Calculated properties

We ran Boltzmann equation in r2SCAN+rVV10 on AgHg2GaTe4 in I-42m and found that its relative coherence contribution to the lattice thermal conductivity at 300 K (BTE, r2SCAN) is 17.57 %, its lattice thermal conductivity anisotropy ratio κ<sub>max</sub>/κ<sub>min</sub> at 300 K (BTE, r2SCAN) is 1.47, its 300 K lattice thermal conductivity (LTC) in the lowest-κ direction from r2SCAN Boltzmann transport calculations is 0.40 W/m·K, its mean phonon Γ/ω at 300 K (r2SCAN BTE) is 6.99 % and its κ<sub>l</sub>,avg (300 K, phonon BTE, r2SCAN) is 0.53 W/m·K.

We ran Boltzmann equation in r2SCAN on SmGd3Al4O12 in Pm and found that its relative coherence contribution to the lattice thermal conductivity at 300 K (BTE, r2SCAN) is 7.32 % and its average frequency-normalised phonon broadening at 300 K at the r2SCAN level is 1.9 %.

We ran Boltzmann equation in r2SCAN on rhombohedral ScGaB<sub>2</sub>O<sub>6</sub> in R-3 and found that its relative coherence contribution to the lattice thermal conductivity at 300 K (BTE, r2SCAN) is 2.41 %, its lattice thermal conductivity anisotropy ratio κ<sub>max</sub>/κ<sub>min</sub> at 300 K (BTE, r2SCAN) is 1.19, its r2SCAN phonon thermal conductivity κ<sub>ph</sub> in the direction of poorest heat conduction at 300 K is 12.73 W/m·K, its mean phonon Γ/ω at 300 K (r2SCAN BTE) is 1.14 % and its κ<sub>l</sub>,avg (300 K, phonon BTE, r2SCAN) is 14.37 W/m·K.

We ran Boltzmann equation in r2SCAN on trigonal AlGeO<sub>3</sub> in P-31m and found that its relative coherence contribution to the lattice thermal conductivity at 300 K (BTE, r2SCAN) is 1.00 %, its lattice thermal conductivity anisotropy ratio κ<sub>max</sub>/κ<sub>min</sub> at 300 K (BTE, r2SCAN) is 1.53, its 300 K lattice thermal conductivity (LTC) in the lowest-κ direction from r2SCAN Boltzmann transport calculations is 33.06 W/m·K, its mean phonon Γ/ω at 300 K (r2SCAN BTE) is 0.60 %, its κ<sub>l</sub>,avg (300 K, phonon BTE, r2SCAN) is 44.71 W/m·K and its average lattice thermal conductivity at 300 K for a grain size of 20 nm (r2SCAN) is 8.2 W/m·K.